DFT results

- 2N_Se (adjacent sites, opposite Se planes) in freestanding 1L 2H-WSe2: DFT-HSE06 (remark: a lower bound, as the guest's own compounds aren't counted; not checked against measurements) E_f (q = 0, W-rich, μ_N from N2 gas) 1.11 eV, E_f (q = 0, Se-rich, μ_N from N2 gas) 3.05 eV
- S on W's site in free-standing monolayer WS2 (2H) under 2% biaxial compression: r2SCAN+rVV10 (remark: not checked against measurements) formation energy when neutral (from α-S and bcc W) 6.80 eV, energy of formation when neutral, tungsten-rich environment 8.06 eV, energy of formation when neutral, sulfur-rich environment 4.30 eV
- Au_ad on free-standing ML 2H-MoS2: DFT-HSE06 (remark: not checked against measurements) E_f(q = 0), μ_Au = μ(fcc Au) 2.47 eV
- Mo-substitutional Hf in freestanding ML 2H-MoTe2: r2SCAN+rVV10 (remark: a lower bound, as the guest's own compounds aren't counted; not checked against measurements) formation energy of the neutral defect (Mo-rich, Hf from hcp Hf) -0.77 eV, formation energy of the neutral defect (Te-rich, Hf from hcp Hf) -1.43 eV
- freestanding monolayer h-BN with Au substituted at the N site: DFT-HSE06 (remark: not checked against measurements) formation energy when neutral (from fcc Au and N2 gas) 7.92 eV
- coplanar O_Se–V_Se defect pair in 2D 2H-MoSe2 (free-standing monolayer): rev-vdW-DF2 (remark: a lower bound, as the guest's own compounds aren't counted; not checked against measurements) E_f (q = 0, Mo-rich, μ_O from O2 gas) -0.86 eV, E_f (q = 0, Se-rich, μ_O from O2 gas) 0.98 eV